formula	symmetry	case	theory	result
Cu2ZnGeSe2Te2	Fmm2	on the lattice of Cu2CdGeSe2Te2	DFT (r2SCAN)	electronic density of states near the Fermi level (within about 0.2 eV) 0.095 states/eV per atom
Zr4PdAg	I422	-	DFT-PBEsol	electronic density of states near the Fermi level (within about 0.2 eV) 1.081 states/eV per atom; Hill shear modulus 20.55 GPa; polycrystalline Young's modulus (Hill) 58.46 GPa; elastic stiffness coefficient c11 165.7 GPa; elastic stiffness coefficient c12 118.0 GPa; elastic stiffness coefficient c13 93.57 GPa